{"compound": "Cs2H6LiRh", "space_group": "P-3m1, No. 164", "method": "r²SCAN", "m* of holes parallel to the (001) plane [m_0]": 26}
{"compound": "Nd3AlS6", "space_group": "Cmc21", "method": "r2SCAN+rVV10", "hole effective mass along c [m_0]": 0.60, "a-axis hole mass m_h,a [m_0]": 5.8, "m_h* along b [m_0]": 7.1}
{"compound": "Cl2Nb2O7Pr2", "space_group": "C2/m, No. 12", "method": "r²SCAN", "m_h* along b [m_0]": 1.2, "m_h at 11° to [100] [m_0]": 4.5, "hole effective mass m_h* at 11° from the (001) normal [m_0]": 17}
{"compound": "Br2F6Rb3Ta", "space_group": "C2/m, No. 12", "method": "r²SCAN", "m_h* along b [m_0]": 2.5, "hole effective mass along c [m_0]": 5.4}
{"compound": "C2NaO6Rh", "space_group": "R-3, No. 148", "method": "r²SCAN", "m* of holes parallel to the (001) plane [m_0]": 5.5, "hole effective mass along c [m_0]": 15}
{"compound": "orthorhombic LaO4Ta", "method": "r²SCAN", "a-axis hole mass m_h,a [m_0]": 1.4, "hole effective mass along c [m_0]": 9.4, "m_h* along b [m_0]": 20}
{"compound": "C9H8N2O", "space_group": "P-1, No. 2", "method": "r2SCAN+rVV10", "m_h at 26° to [100] [m_0]": 1.5, "hole effective mass m_h* at 17° to the [111] axis [m_0]": 3.0, "hole effective mass m_h* at 17° to the [01−1] axis [m_0]": 6.8}
{"compound": "AgO8S2Tl", "space_group": "C2/m, No. 12", "method": "r²SCAN", "hole effective mass m_h* at 12° to the [10−1] axis [m_0]": 3.9, "m_h* along b [m_0]": 4.0, "hole effective mass m_h* at 18° to the [101] axis [m_0]": 22}
{"compound": "BrI2V", "space_group": "Amm2, No. 38", "method": "r2SCAN+U+rVV10", "m_h* along b [m_0]": 0.99, "hole effective mass along c [m_0]": 1.9, "a-axis hole mass m_h,a [m_0]": 2.0}
{"compound": "KMn5S8", "space_group": "P-1, No. 2", "method": "r²SCAN", "hole effective mass m_h* at 23° from the (100) normal [m_0]": 1.1, "hole effective mass m_h* at 4° to the [10−1] axis [m_0]": 2.2, "hole effective mass at 11° from the b axis [m_0]": 4.8}
{"compound": "H4SSm2", "space_group": "R-3m, No. 166", "method": "r²SCAN", "m* of holes parallel to the (001) plane [m_0]": 0.11, "hole effective mass along c [m_0]": 1.7}
{"compound": "CoTe6O13", "space_group": "P-1", "method": "r2SCAN+U", "hole effective mass m_h* at 10° to the [10−1] axis [m_0]": 11, "hole effective mass m_h* at 12° to the [110] axis [m_0]": 38}
{"compound": "GaSe2Te", "space_group": "P1, No. 1", "method": "r2SCAN+rVV10", "hole effective mass m_h* at 22° to the [1−1−1] axis [m_0]": 0.89, "m_h at 6° to [100] [m_0]": 2.1, "hole effective mass at 11° from the normal to the ac plane [m_0]": 3.0}
{"compound": "AgCl6NaPu", "space_group": "P-31c, No. 163", "method": "r2SCAN+rVV10", "m* of holes parallel to the (001) plane [m_0]": 7.1, "hole effective mass along c [m_0]": 3.6}
{"compound": "Bi2Ca3Te6", "space_group": "R-3m, No. 166", "method": "r2SCAN+rVV10", "m* of holes parallel to the (001) plane [m_0]": 0.54, "hole effective mass along c [m_0]": 10}
{"compound": "Sr2FeAlO5", "space_group": "Cmc21", "method": "r2SCAN+U", "a-axis hole mass m_h,a [m_0]": 2.2, "hole effective mass along c [m_0]": 7.1, "m_h* along b [m_0]": 14}
{"compound": "CuK2O7P2", "space_group": "Pnma, No. 62", "method": "r²SCAN", "m_h* along b [m_0]": 15}
{"compound": "O6PaPb2Sc", "space_group": "C2/m, No. 12", "method": "r²SCAN", "m_h* (5° from c) [m_0]": 0.68, "m_h* along b [m_0]": 0.81, "hole effective mass m_h* at 5° from the (100) normal [m_0]": 1.1}
{"compound": "Sc3PuS6", "space_group": "P21/m", "method": "r²SCAN", "m_h* along b [m_0]": 2.4, "hole effective mass m_h* at 12° from the (100) normal [m_0]": 37}
{"compound": "Br3FPu", "space_group": "P1, No. 1", "method": "r2SCAN+rVV10", "hole effective mass m_h* at 13° to the [10−1] axis [m_0]": 1.3, "hole effective mass m_h* at 12° to the [1−11] axis [m_0]": 6.1, "hole effective mass at 12° from the normal to the ac plane [m_0]": 30}
{"compound": "CaF8La2", "space_group": "C2/m, No. 12", "method": "r²SCAN", "hole effective mass m_h* at 9° from the (100) normal [m_0]": 2.8, "m_h* along b [m_0]": 7.2, "m_h* (9° from c) [m_0]": 12}
{"compound": "AgFeGe2O6", "space_group": "C2/c", "method": "r2SCAN+U", "m_h* along b [m_0]": 6.0, "hole effective mass m_h* at 21° from the (001) normal [m_0]": 11, "hole effective mass m_h* at 3° to the [10−1] axis [m_0]": 26}
{"compound": "ZrWMoO8", "space_group": "P3m1", "method": "r2SCAN+rVV10", "m* of holes parallel to the (001) plane [m_0]": 4.0, "hole effective mass along c [m_0]": 5.0}
{"compound": "O3RhSc", "space_group": "Cmcm, No. 63", "method": "r²SCAN", "hole effective mass along c [m_0]": 1.9, "a-axis hole mass m_h,a [m_0]": 5.0, "m_h* along b [m_0]": 8.6}
{"compound": "C18H26", "space_group": "P-1, No. 2", "method": "r2SCAN+rVV10", "hole effective mass m_h* at 17° from the (001) normal [m_0]": 1.6, "hole effective mass m_h* at 21° to the [1−1−1] axis [m_0]": 2.3, "m_h at 9° to [100] [m_0]": 10}
{"compound": "Ag2NbO6Ta", "space_group": "P4/mmm, No. 123", "method": "r²SCAN", "m* of holes parallel to the (001) plane [m_0]": 1.9, "hole effective mass along c [m_0]": 1.9}
{"compound": "Al2BaO4", "space_group": "Pnma, No. 62", "method": "r²SCAN", "hole effective mass along c [m_0]": 3.5, "a-axis hole mass m_h,a [m_0]": 3.9, "m_h* along b [m_0]": 7.3}
{"compound": "InS", "space_group": "R3m", "method": "r²SCAN", "m* of holes parallel to the (001) plane [m_0]": 2.9, "hole effective mass along c [m_0]": 0.17}
{"compound": "C32H34N4O10", "space_group": "P-1, No. 2", "method": "r2SCAN+rVV10", "hole effective mass at 3° from the b axis [m_0]": 10, "hole effective mass m_h* at 23° from the (100) normal [m_0]": 39}
{"compound": "La3CmO4Cl4", "space_group": "Pmm2, No. 25", "method": "r²SCAN", "a-axis hole mass m_h,a [m_0]": 8.0}
{"compound": "KRbSe3", "space_group": "Cmc21, No. 36", "method": "r2SCAN+rVV10", "hole effective mass along c [m_0]": 1.5, "a-axis hole mass m_h,a [m_0]": 1.8, "m_h* along b [m_0]": 12}
{"compound": "Rb3SrCd2Br9", "space_group": "P-3m1", "method": "r2SCAN+rVV10", "m* of holes parallel to the (001) plane [m_0]": 1.7, "hole effective mass along c [m_0]": 3.1}